Calculated properties

* gaseous Ru(OMe)3, name: trimethoxoruthenium: G0W0@ωB97X-D3(BJ)//ωB97X-D3(BJ) (remark: not checked against measurements) electron binding energy of occupied level 13, numbered downward from the highest with degenerate levels taken together 15.8 eV, electron binding energy of occupied level 14, numbered downward from the highest with degenerate levels taken together 21.9 eV, electron binding energy of occupied level 15, numbered downward from the highest with degenerate levels taken together 30.2 eV
* gaseous TaCl5(py), name: pentachloro(pyridine)tantalum: G0W0@ωB97X-D3(BJ)//ωB97X-D3(BJ) (remark: not checked against measurements) electron binding energy of occupied level 13, numbered downward from the highest with degenerate levels taken together 14.2 eV, electron binding energy of occupied level 14, numbered downward from the highest with degenerate levels taken together 15.0 eV, electron binding energy of occupied level 15, numbered downward from the highest with degenerate levels taken together 15.8 eV, electron binding energy of occupied level 16, numbered downward from the highest with degenerate levels taken together 17.1 eV, electron binding energy of occupied level 17, numbered downward from the highest with degenerate levels taken together 17.3 eV, electron binding energy of occupied level 18, numbered downward from the highest with degenerate levels taken together 18.9 eV
* gaseous PhNMe2, name: N,N-dimethylaniline: G0W0@ωB97X-D3(BJ)//ωB97X-D3(BJ) electron binding energy of occupied level 13, numbered downward from the highest with degenerate levels taken together 15.9 eV, electron binding energy of occupied level 14, numbered downward from the highest with degenerate levels taken together 15.9 eV, electron binding energy of occupied level 15, numbered downward from the highest with degenerate levels taken together 17.5 eV, electron binding energy of occupied level 16, numbered downward from the highest with degenerate levels taken together 18.8 eV, electron binding energy of occupied level 17, numbered downward from the highest with degenerate levels taken together 19.4 eV
* gaseous ZrF(NMe2), name: (dimethylamido)fluorozirconium: G0W0@ωB97X-D3(BJ)//ωB97X-D3(BJ) (remark: not checked against measurements; a ground state's spin is unsure) electron binding energy of occupied level 13, numbered downward from the highest with degenerate levels taken together 23.3 eV, electron binding energy of occupied level 14, numbered downward from the highest with degenerate levels taken together 27.4 eV, electron binding energy of occupied level 15, numbered downward from the highest with degenerate levels taken together 33.5 eV, electron binding energy of occupied level 16, numbered downward from the highest with degenerate levels taken together 35.8 eV, electron binding energy of occupied level 17, numbered downward from the highest with degenerate levels taken together 36.8 eV, electron binding energy of occupied level 18, numbered downward from the highest with degenerate levels taken together 37.1 eV
* gaseous MoO2I2, name: diiododioxomolybdenum: G0W0@ωB97X-D3(BJ)//ωB97X-D3(BJ) (remark: not checked against measurements) electron binding energy of occupied level 13, numbered downward from the highest with degenerate levels taken together 21.6 eV, electron binding energy of occupied level 14, numbered downward from the highest with degenerate levels taken together 28.8 eV
* gaseous NSi2H6, name: disilylaminyl radical: G0W0@ωB97X-D3(BJ)//ωB97X-D3(BJ) (remark: not checked against measurements) electron binding energy of occupied level 13, numbered downward from the highest with degenerate levels taken together 18.8 eV, electron binding energy of occupied level 14, numbered downward from the highest with degenerate levels taken together 24.7 eV, electron binding energy of occupied level 15, numbered downward from the highest with degenerate levels taken together 26.1 eV
* gaseous TeOF, name: fluorooxotellurium: G0W0@ωB97X-D3(BJ)//ωB97X-D3(BJ) (remark: not checked against measurements) electron binding energy of occupied level 13, numbered downward from the highest with degenerate levels taken together 29.7 eV, electron binding energy of occupied level 14, numbered downward from the highest with degenerate levels taken together 36.4 eV
* gaseous Zr(OtBu)2, name: bis(tert-butoxo)zirconium: G0W0@ωB97X-D3(BJ)//ωB97X-D3(BJ) (remark: not checked against measurements; spin-contaminated) electron binding energy of occupied level 13, numbered downward from the highest with degenerate levels taken together 22.5 eV, electron binding energy of occupied level 14, numbered downward from the highest with degenerate levels taken together 24.7 eV, electron binding energy of occupied level 15, numbered downward from the highest with degenerate levels taken together 29.7 eV, electron binding energy of occupied level 16, numbered downward from the highest with degenerate levels taken together 36.5 eV, electron binding energy of occupied level 17, numbered downward from the highest with degenerate levels taken together 37.0 eV
* gaseous TiCl3(Me-amd), name: trichloro(N,N'-dimethylacetamidinato)titanium: G0W0@ωB97X-D3(BJ)//ωB97X-D3(BJ) (remark: not checked against measurements) electron binding energy of occupied level 13, numbered downward from the highest with degenerate levels taken together 15.5 eV, electron binding energy of occupied level 14, numbered downward from the highest with degenerate levels taken together 16.5 eV, electron binding energy of occupied level 15, numbered downward from the highest with degenerate levels taken together 17.1 eV, electron binding energy of occupied level 16, numbered downward from the highest with degenerate levels taken together 18.2 eV, electron binding energy of occupied level 17, numbered downward from the highest with degenerate levels taken together 21.9 eV, electron binding energy of occupied level 18, numbered downward from the highest with degenerate levels taken together 23.8 eV
* gaseous Rh(MeCp)2, name: bis(methylcyclopentadienyl)rhodium: G0W0@ωB97X-D3(BJ)//ωB97X-D3(BJ) (remark: not checked against measurements) electron binding energy of occupied level 13, numbered downward from the highest with degenerate levels taken together 12.3 eV, electron binding energy of occupied level 14, numbered downward from the highest with degenerate levels taken together 12.6 eV, electron binding energy of occupied level 15, numbered downward from the highest with degenerate levels taken together 13.2 eV, electron binding energy of occupied level 16, numbered downward from the highest with degenerate levels taken together 13.3 eV, electron binding energy of occupied level 17, numbered downward from the highest with degenerate levels taken together 13.6 eV, electron binding energy of occupied level 18, numbered downward from the highest with degenerate levels taken together 13.9 eV
* gaseous Hf(MeCp)(NMe2), name: (dimethylamido)(methylcyclopentadienyl)hafnium: G0W0@ωB97X-D3(BJ)//ωB97X-D3(BJ) (remark: not checked against measurements; a ground state's spin is unsure; spin-contaminated) electron binding energy of occupied level 13, numbered downward from the highest with degenerate levels taken together 14.7 eV, electron binding energy of occupied level 14, numbered downward from the highest with degenerate levels taken together 15.2 eV, electron binding energy of occupied level 15, numbered downward from the highest with degenerate levels taken together 16.8 eV, electron binding energy of occupied level 16, numbered downward from the highest with degenerate levels taken together 17.7 eV, electron binding energy of occupied level 17, numbered downward from the highest with degenerate levels taken together 18.1 eV, electron binding energy of occupied level 18, numbered downward from the highest with degenerate levels taken together 19.5 eV
* gaseous LaCp3, name: tris(cyclopentadienyl)lanthanum: G0W0@ωB97X-D3(BJ)//ωB97X-D3(BJ) (remark: not checked against measurements) electron binding energy of occupied level 13, numbered downward from the highest with degenerate levels taken together 26.5 eV, electron binding energy of occupied level 14, numbered downward from the highest with degenerate levels taken together 27.0 eV